Simulation summary

formula  system  theory  z(F) − z(top atoms of clean surface) [Å]  shortest F–Si distance [Å]  AIM atomic charge q_F [e]
atomic fluorine adsorbed on the Ni–Si-terminated (010) surface of NiSi  axes b < a < c, 1.7 F atoms/nm², most stable site  rev-vdW-DF2  1.56  1.64  -0.86